PBEsol gives Al2TaW (P4/mmm) a density of 11.05 g/cm³, a mean distance to the nearest neighbour of 2.757 Å, a lattice constant a of 2.757 Å, a lattice constant c of 8.274 Å and a mean distance from the W site to its 12 nearest neighbours of 2.794 Å. r2SCAN predicts that thallium bismuth selenide (I4/mcm) has a volume of 30.7 Å³ per atom. LDA predicts that GaN3ScY (P3m1) has a calculated smallest direct gap of 1.697 eV. PET-OMAD-S (machine-learned potential) gives hcp magnesium (-3% biaxial strain in the (0001) plane) an energy relative to the unstrained cell of 10.98 meV/atom and a mean in-plane stress, positive in tension of -2.816 GPa.